First-principles data

| compound | space group | case | method | remark | result |
|---|---|---|---|---|---|
| FeS₆F₂ | P-1 | ferromagnetically ordered | rev-vdW-DF2 | - | volume 18.6 Å³ per atom |
| Al₂AgTe₄ | P-42m | - | MACE-MPA-0 (machine-learned potential) | - | volume 32.5 Å³ per atom |
| Mo₂Ge | P-31m | - | DFT (LDA) | doubtful: it includes the strain energy of another functional's geometry | formation energy 0.41 eV per atom |
| Mg2La2Sb2As | I4/mmm | - | DFT-r2SCAN | - | volume 29.0 Å³ per atom |
| Zn₄SSe₃ | Pmm2 | - | r2SCAN+rVV10 | - | theoretical smallest direct gap 1.992 eV |
| BiAgBa | P6₃/mmc | +3% (11-20) biaxial strain | PBE0 | doubtful: the k-points may have missed a band edge, or a crossing of bands | theoretical smallest direct gap 0.783 eV |
| AlScAg₂O₄ | R-3m | - | DFT-PBEsol | - | formation energy -2.15 eV per atom |
| L12 TiAl3 | Pm-3m | -0.75% biaxial strain in the (001) plane | DFT-PBEsol | - | density of states within about 0.2 eV of the Fermi level 0.588 states/eV per atom; mean Fermi velocity 5.201 10⁵ m/s; energy relative to the unstrained cell 1.445 meV/atom; mean in-plane stress, positive in tension -1.754 GPa |